crystal & symmetry & case & theory & result \\
\hline
NbRuSr$_{2}$O$_{6}$ & P4/mmm, #123 & ε$_{biax}$ = -1.6% in the (110) plane & DFT (PBE) & density of states N(E) averaged over approximately E$_{F}$ ± 0.2 eV 0.250 states/eV per atom; spin polarization P close to the Fermi level -43.73 %; maximum local spin moment 0.875 μB; energy relative to the unstrained structure 6.789 meV atom⁻¹; average in-plane normal stress (+ tensile, − compressive) -5.217 GPa \\
ZrBaCs$_{2}$S$_{4}$ & P$\bar{3}$m1, #164 & at a pressure of 1 GPa & DFT (PBE) & V/N 30.3 Å^3/atom \\